Calculated properties

Within r²SCAN+rVV10, the reaction OH* + aniline → NHPh* + H2O on hydroxylated (0001) surface of hexagonal La2O3 with 10.0 OH groups per nm² (simulation cell cross-section 1.20 nm²) (remark: the slab has a lower form; the surface has many forms, and lower ones may exist) is found to have a ZPE(TS) − ZPE(separated reactants) of -0.07 eV.

A vacancy of Zr next to interstitial H in monoclinic ZrO2 (P21/c) (charge -3, C1 symmetry, local vibrational mode: the highest of 2, mainly a stretch of O-H) was studied in RPBE at r²SCAN's lattice (remark: the structure may be metastable in r2SCAN; rough, as the stretch pulls hard on its neighbours), where its harmonic wavenumber equals 3182 cm-1.

loss of one H atom from adsorbed CH3NCH2 to the surface, forming CH3NCH* and H*, on Si-terminated CoSi2(111) was studied in rev-vdW-DF2 (remark: this method missed its lab check), where its barrier height from the adsorbed reactant to the transition state equals 0.78 eV and its apparent activation energy relative to the gas-phase reactant equals -0.72 eV.

a pair of neutral P and Ta atoms in vacuum (lowest-lying state found, unrestricted orbitals) was studied in scalar-relativistic MP2 (remark: unlike r2SCAN's), where its excess of α over β electrons at an interatomic distance of 1.4 Å equals 2.

Within LDA, HfO2:Ce (Pca2₁, Ce on 12.5% of cation sites) (ε_biax = +2%, (001) film, one Hf28Ce4O64 SQS, monodomain, axes: 1 long, 3 along P (P = 0 in fluorite)) (remark: not checked against measurements) is found to have a stiffness tensor element c11 of 306 GPa, a stiffness tensor element c22 of 376 GPa, a stiffness tensor element c33 of 348 GPa, a stiffness tensor element c23 of 126 GPa, a stiffness tensor element c13 of 103 GPa and a stiffness tensor element c12 of 111 GPa.

dissociative ionization of gaseous Mo(CO)3(PH3) by electron impact to give Mo(CO)2(PH3) + CO⁺ + 2 e⁻ was studied in ωB97M-V//ωB97X-D3(BJ) (remark: not checked against measurements), where its 0 K thermochemical threshold energy equals 16.03 eV.

Within PBEsol ΔSCF on r²SCAN+rVV10 geometries, an O atom (in OH; bonded to H, and to Si of the surface; donating an H bond to O) of reacted H2O2 (split into 2 × OH (on Si)) on F–Si(100)(2×1) with one Si–F bond per dimer atom (surface concentration Γ = 0.85 nm⁻²) (remark: not checked against measurements; other products may be lower) is found to have an O 1s core-level shift with respect to O bound to H and another O in gaseous H2O2 of -3.20 eV.

RuO4 adsorbed on hydroxylated anatase TiO2(001), with 4.7 terminal OH per nm² (coverage 0.78 per nm², intact) was studied in r²SCAN+rVV10 (remark: the real surface's reconstruction is left out), where its total Bader charge summed over the adsorbate atoms, net of nuclear charge equals -0.03 e and its VL shift upon adsorption equals -0.02 eV.

the bond scission of adsorbed CHCHC(O)CCHC that gives CCHC(O)CCHC* and H* on molybdenum (110) was studied in RPBE//rev-vdW-DF2, where its barrier height from the adsorbed reactant to the transition state equals 0.92 eV.

the reaction Ti(cyclo[CCHCHCHCH])Cl3* → TiCl3* + cyclo[CCHCHCHCH]* on Si-terminated TiSi(210) (axes b < c < a) was studied in rev-vdW-DF2 (remark: this method puts whole depositions too far uphill; a bond is so stretched that an adsorbate may be little more than its pieces), where its ΔE_rxn (species adsorbed separately) equals -0.08 eV.

Within r2SCAN, a H interstitial defect in divanadium nitride (P-31m) (lowest-energy site, H coordinated by 6 V and 2 N) (remark: rough, from a coarse k-mesh) is found to have a defect relaxation volume of 0.9 Å3.

Within r²SCAN + Boltzmann transport with a constant mean free path, NbNiSi (Pnma) (r2SCAN-relaxed structure, b < a < c) (remark: this method missed its lab check; the bands' parts of the mean Hall coefficient nearly cancel, so unequal scattering could change even its sign) is found to have an apparent Hall density at T = 295 K based on the magnitude of the average R_H of 3.80 ×10²² cm⁻³ and a Hall mobility per nm of mean free path at 295 K of 0.918 cm² V⁻¹ s⁻¹.

Within r²SCAN+rVV10, the reaction Si-Si + H2O → Si-OH + H-Si of one molecule with one Si-Si bond in amorphous hydrogenated silicon-rich nitride (SiN:H) with 13 atomic percent hydrogen (simulation cell Si52N56H16) (for a typical Si–Si bond of 2.34 Å, with 3 N and 1 Si neighbors on the attacked atom and 2 N and 2 Si on the leaving atom, whose other bonds make angles of 98°, 118° and 121° with this bond) (remark: the glass is a bond-switching model; leaves out any barrier to the bond's final parting) is found to have a transition-state ΔZPE with respect to the free molecule and the bare glass of -0.05 eV.

Within HSE06, Hf substituting for Si in beta-trisilicon tetranitride (P6_3/m) (most stable geometry for each charge state) (remark: the supercell may bias an open shell's anisotropy; not checked against measurements) is found to have a (0/-1) charge transition level above the VBM at -1.5% hydrostatic volume change of 4.771 eV, a (0/-1) charge transition level above the VBM at +1.5% hydrostatic volume change of 4.698 eV, an ε(0/-1) − E_VBM at -2% biaxial (001) strain of 4.802 eV, an ε(0/-1) − E_VBM at +2% biaxial (001) strain of 4.719 eV, an ε(0/-1) − E_VBM for the lowest-energy orientation under [100] uniaxial stress at -1% strain of 4.714 eV and an ε(0/-1) − E_VBM for the lowest-energy orientation under [100] uniaxial stress at +1% strain of 4.695 eV.

the gas-phase dissociative electron attachment e⁻ + RuH → Ru + H⁻ was studied in r²SCAN-D4//ωB97X-D3(BJ) (remark: not checked against measurements; an atom's spin-orbit lowering may be too small), where its 0 K thermochemical threshold energy equals 2.03 eV.

the gas-phase ion-pair formation e⁻ + Ir(MeCp)(CO)2 → Ir(CO)2⁻ + MeCp⁺ + e⁻ was studied in PBE0-D3(BJ)//ωB97X-D3(BJ) (remark: not checked against measurements; a ground state's spin is unsure), where its 0 K thermochemical threshold energy equals 9.96 eV.